DFT results

a (1 0 1)-oriented tetragonal Sr3Cu2Fe2O5S2 surface (space group I4/mmm, No. 139) (FeO termination above O, from the bulk band edges) was studied in r2SCAN, where its ionization energy equals 4.65 eV.
Within HSE06, a (0 1 1)-oriented monoclinic Ba(N3)Cl surface (space group P21/m, No. 11) (3 N termination above Cl, from the bulk band edges) is found to have an ionization energy of 7.28 eV.
The (010) surface of BaPd2S4 (space group P21/m) (ending in half a plane of PdS2 over BaPdS2, from the bulk band edges) was studied in HSE06, where its ionization energy equals 6.27 eV.
Within r2SCAN+rVV10, the (100) surface of CrSbSe3 (space group Pnma) (ending in Sb over Se, Se, Cr and 2 Se, from the bulk band edges) is found to have an ionization energy of 3.98 eV.